Computed values

Task: estimate the r2SCAN+rVV10//rev-vdW-DF2 result for SiCl₂(ads) on (Ni,Si)-terminated NiSi(111) (Si precoverage = 13.0 atoms/nm²) (A = 1.16 nm²) (remark: the same calculation in rev-vdW-DF2 missed its lab check on clean surfaces).
Answer: ΔE_ads (negative for stable adsorption) -2.31 eV and shift in adsorption energy vs. the clean surface (positive if weaker) 0.49 eV

Q: What does PBE0-D3(BJ)/SMD//B3LYP-D4 give for the aqueous cleavage of the Si-O bond of SiF3-OB(OH)3⁻ (a cluster model of borosilicate glass) by acid hydrolysis with H3O⁺ (associative pathway, 3 additional explicit waters, etchant concentration 1 mol/L) (remark: this method missed its lab check; the change with temperature is unreliable)?
A: The per-bond log10 TST rate (rate in s⁻¹) for 1 M etchant at T = 80 °C is 8.3 and the per-bond log10 TST rate (rate in s⁻¹) for 1 M etchant at T = 160 °C is 7.1.